DFT results

| Formula | Symmetry | Case | Functional | Remark | Result |
|---|---|---|---|---|---|
| V2MoSi | Ama2 | - | HSE06 hybrid DFT | doubtful: the average over energy may be far from the value at the Fermi level itself, and can even change the other way | density of states within about 0.2 eV of the Fermi energy 0.321 states/eV per atom |
| KIrS2 | R3m | +3% [0001] uniaxial strain, lateral dimensions fixed | GW (G₀W₀@HSE06) | - | calculated minimum direct band gap 2.560 eV |
| Ag2AuIn | P4/mmm | - | r2SCAN meta-GGA | without LO-TO splitting | maximum zone-center phonon frequency (no LO-TO splitting) 144 cm-1 |
| BiSb3P4Te4 | P1 | - | r2SCAN+D3(BJ) | - | lowest q = 0 optical phonon frequency ν_opt (minus sign if imaginary) 22.73 cm-1 |
| BeCd2S3 | I-4m2 | - | DFT-LDA | - | volume 20.1 Å3/atom |
| HfFe4Pd | F-43m | +4.5% shear deformation between [110] and [001] | r2SCAN+rVV10 | - | density of states within about 0.2 eV of the Fermi energy 0.712 states/eV per atom; spin polarisation of the electronic states near the Fermi level -65.41 %; maximum site-projected spin moment 2.661 μ_B; strain energy per atom 8.194 meV atom⁻¹; shear component of the stress tensor 4.376 GPa |
| MoRh | P4/mmm | - | v2-sregTM | - | density of states within about 0.2 eV of the Fermi energy 0.525 states/eV per atom; mean magnitude of the group velocity on the Fermi surface 7.193 10⁵ m/s |
| NaCdP | P4/nmm | - | HSE06 hybrid DFT | - | heat of formation -0.35 eV atom⁻¹ |
| MgV2Te4 | C2/m | - | SevenNet-l3i5 (machine-learned potential) | - | incompressibility 39 GPa |
| Ta3Rh5 | Amm2 | - | DFT (PBEsol) | without LO-TO splitting | maximum zone-center phonon frequency (no LO-TO splitting) 235 cm-1 |
| Zr6Cr3Ir2Pt | Cmmm | - | TM | - | density of states within about 0.4 eV of the Fermi energy 0.726 states/eV per atom; spin polarisation of the electronic states near the Fermi level -48.24 %; maximum site-projected spin moment 1.429 μ_B |
| WP2 | C2/m | - | DFT-LDA | - | density of states within about 0.2 eV of the Fermi energy 0.264 states/eV per atom |